DFT results

- VPd2Pt (P4/mmm, tetragonal), -2.4% equibiaxial strain in (100), other strain components zero: SevenNet-l3i5 (machine-learned potential) (remark: without LO-TO splitting) ω_max(Γ) 243 cm⁻¹
- ordered Ba0.5Ca0.5As (P-6m2, hexagonal): r²SCAN volume per atom 31.6 Å³ per atom
- Zn4OTe3 (P-43m, cubic): r²SCAN volume per atom 23.4 Å³ per atom
- CaY2Ru (P4/mmm, tetragonal): HSE DOS near E_F (about ±0.2 eV) 0.466 states/eV per atom
- SbCrF6 (R-3, rhombohedral): GGA-PBEsol G_VRH 19.24 GPa, VRH Young's modulus 38.24 GPa, stiffness matrix element C11 34.05 GPa, stiffness matrix element C12 -14.47 GPa, stiffness matrix element C13 13.00 GPa, stiffness matrix element C33 50.08 GPa
- Pt8Pd (I4/mmm, tetragonal): r2SCAN+D3(BJ)-ATM+SOC volume per atom 15.2 Å³ per atom
- GdIr3Pt2 (P6/mmm, hexagonal): HSE (remark: without LO-TO splitting) ω_max(Γ) 227 cm⁻¹
- IrO2 (P42/mnm), -2% uniaxial strain along [100]: WC DOS near E_F (about ±0.2 eV) 0.483 states/eV per atom
- YInN2 (P3m1, trigonal): PET-OMat-S (machine-learned potential) G_VRH 37.72 GPa, VRH Young's modulus 101.3 GPa, stiffness matrix element C11 170.2 GPa, stiffness matrix element C12 88.28 GPa, stiffness matrix element C13 86.11 GPa, stiffness matrix element C33 120.4 GPa
- HgP2 (I4_122, tetragonal): PET-MAD-S 1.6 (machine-learned potential) (remark: without LO-TO splitting) ω_max(Γ) 439 cm⁻¹
- KYSe2 (P-3m1): r2SCAN+D3(BJ) volume per atom 28.9 Å³ per atom
- HfSi2GeO8 (Cmm2, orthorhombic): r²SCAN length of lattice vector a 6.114 angstrom, b 6.326 angstrom, lattice constant c 5.783 angstrom, mass density 6.463 g/cc, average nearest-neighbour interatomic distance 1.816 angstrom
- BaMg2AgGe (I4mm, tetragonal): GGA-PBEsol DOS near E_F (about ±0.2 eV) 0.439 states/eV per atom, free-carrier plasma energy averaged over all directions 4.040 eV, Drude plasma frequency for light polarized in the basal plane 3.757 eV, ħω_p,c 4.553 eV, product of resistivity and electron mean free path, averaged over directions 18.74 10⁻¹⁶ Ω m², resistivity–mean free path product in the basal plane 19.23 10⁻¹⁶ Ω m²
- InBN2 (P-4m2), -0.75% biaxial strain in the (110) plane: r²SCAN volume per atom 10.0 Å³ per atom
- ordered WSe1.25Te0.75 (P3m1, trigonal): rVV10 formation energy -0.25 eV/atom
- ordered Mg0.5Cd0.5S (Pmmn, orthorhombic): GGA-PBEsol ε_s 22.2
- PrHI2 (P63/mmc): rVV10 volume per atom 28.7 Å³ per atom
- Mg2CdZnO4 (P4mm, tetragonal): r²SCAN direction-averaged hole mass m_h (harmonic mean) 0.681 m0
- InGa2Al3Sb6 (P3m1, trigonal), at 4 GPa: GGA-PBEsol calculated minimum direct band gap 0.262 eV
- MgSc2HfO6 (R-3, rhombohedral): PET-OMAD-S+D3(BJ) (machine-learned potential) stiffness matrix element C44 53.73 GPa, Poisson's ratio (Hill) 0.244, isotropic aggregate V_P 6.472 km s⁻¹, polycrystalline transverse sound velocity 3.766 km s⁻¹, θ_D from the mean sound velocity 548.5 K
- CuSbAs2 (I-42d, tetragonal): MACE-MPA-0 (machine-learned potential) volume per atom 24.8 Å³ per atom
- Ti2HgCl4 (C2/m, monoclinic): r²SCAN (remark: doubtful) effective mass of electrons 1.51 m0
- Rb2Zn2OSeS (Cm, monoclinic): HISS direction-averaged hole mass m_h (harmonic mean) 0.706 m0, G_VRH 20.36 GPa, VRH Young's modulus 50.65 GPa, frequency of the highest optical mode at Γ in the computed cell 678.5 cm⁻¹, formation energy referenced to the C2/m phases of Rb2Zn2OS2 and Rb2Zn2OSe2 4.616 meV per atom, Poisson's ratio (Hill) 0.244
- Dy2O2Se (P-3m1, trigonal): GGA-PBEsol volume per atom 16.8 Å³ per atom
- Rb6Cl2IBr3 (C2, monoclinic): MACE-MPA-0 (machine-learned potential) polycrystalline transverse sound velocity 1.427 km s⁻¹, θ_D from the mean sound velocity 135.9 K
- In4GaP3Sb2 (R3m, rhombohedral), at 8 GPa: SOGGA11 calculated band gap 0.00 eV
- CuGePTe (R3m, rhombohedral): HSEsol calculated band gap 0.00 eV
- HfTaZnGa (I-4m2, tetragonal): PET-OMAD-S (machine-learned potential) frequency of the lowest Γ-point optical mode (negative values denote imaginary frequencies) 117.9 cm⁻¹
- NaSrLaBr6 (P3, trigonal): MACE-MPA-0 (machine-learned potential) G_VRH 13.39 GPa, VRH Young's modulus 34.92 GPa, stiffness matrix element C11 43.89 GPa, stiffness matrix element C12 19.23 GPa, stiffness matrix element C13 24.36 GPa, stiffness matrix element C33 43.51 GPa
- VSn3 (I4/mmm, tetragonal): GGA-PBEsol volume per atom 22.3 Å³ per atom
- VMo4 (R-3m, rhombohedral): r2SCAN+SOC volume per atom 15.1 Å³ per atom
- MoBr6 (R-3, rhombohedral), at 8 GPa: HSE calculated band gap 0.18 eV